First-principles data

melt-quenched amorphous InGaZnO4 (quench rate 270 K/ps), O atom (neighbours Ga at 1.81 Å (which has 4 O), Ga at 1.88 Å (5 O), Zn at 1.97 Å (5 O)), defect-free quenched configuration #4, spectral broadening 1 eV, measured ZnO peak used as the energy calibration standard / r²SCAN with a full core hole (remark: such values missed their lab check; a learned potential made the glass) / O K-edge absorption onset at a cross section of 0.25 Mb: 532.83 eV / normalized first moment of the O K-edge XAS spectrum over 528–548 eV: 538.68 eV / O K-edge NEXAFS peak position (1st of 4): 534.5 eV / E_peak (O K-edge XAS, 2nd of 4 peaks): 535.9 eV / energy of the 3rd of 4 peaks in the O K-edge XAS spectrum: 539.8 eV / O K-edge XAS peak position (4th of 4 peaks): 541.7 eV